formula; symmetry; case; method; remark; result
(As0.625Ni0.375)2Se3; P21/c, no. 14; chemically disordered alloy; HSE; The cell didn't keep the structure that is given, since its atoms moved up to 1.1 Å from their sites and it was strained by 7%, so its values are those of a distorted form; computed E_g 0.3 eV
barium metasilicate (BaSiO3); R-3m, no. 166; O_{i}, defect formation energy minimized over growth conditions; r²SCAN with HSE06 band edges; further charges may be stable; "formation energy (charge 0, Fermi level at VBM) 1.84 eV; formation energy (charge -2, Fermi level at VBM) 6.81 eV"
Ca5Sb3; P63/mcm, no. 193; Vac_{Sb}^{0}, under antimony-rich conditions; r²SCAN+rVV10; -; defect formation energy 3.9 eV
W3Si4; I4/mmm, no. 139; Vac_{Si}^{0}, Wyckoff position 4e at (0, 0, 0.43), Si-rich limit; r²SCAN; -; "unrelaxed E_form 3.26 eV; ΔM_net 0.0 μB"
Cu2ZnSiTe2Se2; C2, no. 5; (110) surface, a half-occupied layer of Zn termination above Se, from the bulk band edges; r²SCAN; -; ionization potential 5.2 eV
Hf2RhIrAs2; Pm, no. 6; N_{As}, Wyckoff position 1b at (0.12, 0.5, 0.88); r²SCAN with HSE06 band edges; -; "0–0 transition energy for electron capture starting from charge state 0 0.35 eV; reorganisation energy λ for electron capture by a centre of charge 0 0.61 eV; ⟨ħω⟩ (e⁻ capture, initial q = 0) 3 meV; lower limit of the Huang-Rhys parameter for electron capture at q = 0 174.4; classical barrier for nonradiative electron capture in the 0 charge state 0.03 eV"
ZrGe2; Cmcm; neutral Zr vacancy, Zr-rich; r²SCAN; -; "unrelaxed E_form 3.49 eV; ΔM_net 0.0 μB"
CeP2O6F2; P-3m1, no. 164; -; r²SCAN+rVV10; -; "E above hull 0.0 meV/atom; cohesive energy (E_coh) 5.68 eV atom⁻¹; mass per unit volume 3.69 g cm⁻³"